DFT results

MgPbSSe (P-6m2), antimony atom occupying a sulfur lattice site (next to 6 Mg), 1 in 8 / M08-SO (remark: doubtful) / theoretical largest Eg near the Fermi energy 2.434 eV
CaScSe2 (calcium scandium selenide) (P4/nmm) / hybrid DFT (HSE06) (remark: doubtful: it includes the strain energy of another functional's geometry) / formation energy per atom -1.92 eV per atom
Ga6P2As3Sb (Pmm2) / PET-OMat-S (machine-learned potential) / volume 23.7 A^3/atom
ScSi (scandium silicide) (Pnma) / hybrid DFT (HSE06) / N(E) within ~0.2 eV of EF 0.363 states/eV per atom
Be2La2O5 (beryllium lanthanum oxide) (C2/c), neutral hydrogen at an interstitial site, 36-atom cell / DFT (r2SCAN) / cell spin magnetic moment 1 Bohr magnetons / largest on-site spin moment 0.162 Bohr magnetons
MgSc2SnO6 (P-3m1), (10-10) surface, 8.7 Å film / r2SCAN+D3(BJ)-ATM / ionization potential (IP) 5.51 eV
Rh2InSn intermetallic (I4/mmm) / hybrid DFT (HSE06) (remark: doubtful: it includes the strain energy of another functional's geometry) / formation energy per atom -0.60 eV per atom
ordered Mg0.5Cd0.5Se0.5Te0.5 (R3m) / hybrid DFT (HSE06) / theoretical largest Eg near the Fermi energy 1.808 eV / theoretical energy separation between the highest filled and lowest empty states 1.808 eV